Calculated properties

| Crystal | Symmetry | Case | Functional | Remark | Result |
|---|---|---|---|---|---|
| Hf2S3Se | Pm | - | optB88-vdW | - | direction-averaged hole mass m_h (harmonic mean) 0.336 m_e |
| Nb4CoIr3Pb4 | P-43m | - | DFT (PBEsol) | - | arithmetic mean of the Voigt and Reuss shear moduli 58.32 GPa; VRH Young's modulus 156.9 GPa; maximum phonon frequency at Γ (simulation cell) 239.6 cm^-1; alloy formation enthalpy from the F-43m parent compounds NbIrPb and NbCoPb 7.881 meV atom⁻¹; isotropic Poisson ratio (VRH) 0.345; polycrystalline longitudinal sound velocity 4.382 km/s |
| Au5 Bi1 S4 | P-1, No. 2 | arsenic-for-sulfur substitution (2-fold site), 1 out of 12 | DFT-LDA | - | calculated HOMO-LUMO gap 0.000 eV |
| Au1 Ca2 Cd1 Zn4 | Pm, No. 6 | - | AM05 | doubtful: it includes the strain energy of another functional's geometry | alloy formation enthalpy from the Cmcm parent compounds CaAuZn2 and CaCdZn2 9.462 meV atom⁻¹ |